Simulation summary

compound & case & method & remark & result \\
\hline
Pca2_1 ZrO2 (001) slab in vacuum (6 cation layers) & polar axis c, with 1 × (O replaced by N on the positive face and O replaced by F on the negative face) per 27 Å² cell & one-shot HSE06 on r2SCAN+rVV10 orbitals and geometries & not checked against measurements; rough, as the bare film leaves this phase & energy change from the bare film (per pair of charges put on the faces, taking up HF and NH3 and giving off H2O, negative if favorable) 1.895 eV \\
a free-standing (110) film of 6 cation layers cut from tetragonal (P42/nmc) HfO2 & indexed on a 3.6 × 3.6 × 5.2 Å cell, with 1 × (O replaced by NH) on each face per 26 Å² cell & r2SCAN on r2SCAN+rVV10 geometries & not checked against measurements; the film left that phase as it relaxed, and what it became depends on the search; the bare film was held to its symmetry & E(products) − E(reactants) per O replaced by NH when the bare slab reacts with NH3 and liberates H2O 0.103 eV \\